DFT results

CsCu3O2 (P-3m1, #164); r2SCAN meta-GGA (remark: without LO-TO splitting); top zone-centre optical mode: 628 cm⁻¹